T-phase (P42/nmc) HfO2 (112) film with 4 layers of metal ions and vacuum on both sides, indexed on a 3.6 × 3.6 × 5.2 Å cell, bare by HSE06 on r2SCAN+rVV10 geometries (remark: not checked against measurements; the film left that phase as it relaxed, and what it became depends on the search) -> slab energy in excess of the bulk crystal divided by the total area of both surfaces 1.351 J m⁻², ΔE vs. bulk monoclinic (P21/c) 921.1 meV per cation, abs(E_vac(top face) − E_vac(bottom face)) 0.00 eV
a free-standing (101) film of 2 cation layers cut from rutile (P42/mnm) GeO2, bare by PBEsol on r2SCAN+rVV10 geometries (remark: not checked against measurements; the film left that phase as it relaxed, and what it became depends on the search) -> slab energy in excess of the bulk crystal divided by the total area of both surfaces 1.046 J m⁻², E − E_bulk(rutile, P42/mnm) 756.4 meV per cation, abs(E_vac(top face) − E_vac(bottom face)) 0.00 eV
substrate-free Hf0.5Zr0.5O2 film 3 cation layers thick, cut parallel to the (-101) plane of the monoclinic P21/c crystal, Hf and Zr in alternate planes, bare by r2SCAN+rVV10 (remark: not checked against measurements; the film left that phase as it relaxed, and what it became depends on the search) -> slab energy in excess of the bulk crystal divided by the total area of both surfaces 1.570 J m⁻², ΔE vs. bulk monoclinic (P21/c) 1144.2 meV per cation, abs(E_vac(top face) − E_vac(bottom face)) 0.00 eV
polar o-phase (Pca21) ZrO2 (001) film with 4 layers of metal ions and vacuum on both sides, polar axis c, in-plane lattice relaxed, with areas as cut, bare, faces named by its polarization as cut by r2SCAN+rVV10 (remark: not checked against measurements; the film left that phase as it relaxed, and what it became depends on the search) -> slab energy in excess of the bulk crystal divided by the total area of both surfaces 1.154 J m⁻², ΔE vs. bulk monoclinic (P21/c) 515.2 meV per cation, vacuum-level shift on going from the negatively to the positively polarised face 0.00 eV